GaMnPt2 (space group P4/mmm)
functional: SevenNet-0 (machine-learned potential)
remark: not the ground state
mean atomic volume: 15 A^3/atom